Ca2MnBr6 [R-3] was studied in rev-vdW-DF2, where its bulk elastic modulus equals 17 GPa. Within HSE06, LiCdSeH [R-3m] (using the LiZnSeH cell parameters) is found to have a computed min. direct gap of 3.324 eV and a hole conductivity effective mass (directional harmonic mean) of 0.577 m0. Within HSE06+BSE, MnH12TeO9 [R3] (at a pressure of 3 GPa) is found to have an electron–hole binding energy of the lowest direct excitonic state of 1.156 eV and a n_BSE(589 nm) of 1.659. Within PET-OMat-S (machine-learned potential), Ti2AgAl3 [P6_3/mmc] is found to have a min. optical phonon freq. at Γ (imag. as negative) of 72.06 cm⁻¹. Y2Rh2Co [Immm] (at a pressure of 15 GPa) was studied in r2SCAN, where its electronic DOS in a window of about ±0.2 eV centered on the Fermi energy equals 0.576 states/eV per atom, its spin polarization near the Fermi level equals -24.17 % and its max. atomic spin moment m_s equals 1.875 μB. Co2TiSi2 [I4/mmm] was studied in WC, where its electronic DOS in a window of about ±0.2 eV centered on the Fermi energy equals 0.547 states/eV per atom. TiNiCuAl [P-3m1] was studied in PBEsol+DMFT, where its long-time d-shell moment in the paramagnet (maximum over sites) equals 0.137 μB, its largest unscreened (instantaneous) d-shell local moment equals 1.637 μB and its quasiparticle mass renormalization equals 1.188. Sr2MnF6 [Cmce] was studied in PBEsol (remark: doubtful), where its average electron effective mass equals 1.20 m0. Within mBEEF, MgCo2In [P4/mmm] is found to have an electronic DOS in a window of about ±0.2 eV centered on the Fermi energy of 0.464 states/eV per atom and a mean magnitude of the group velocity on the Fermi surface of 4.724 10⁵ m/s. MnNi7 [Fm-3m] (at 16 GPa) was studied in PBEsol, where its computed VBM–CBM gap equals 0.00 eV. Within LDA, TaNi4 [R-3m] is found to have a magnetic moment of 0.28 μ_B/atom. Within LDA, C24H16 [P2_1] (at a pressure of 4 GPa) is found to have a hole conductivity effective mass (directional harmonic mean) of 1.688 m0.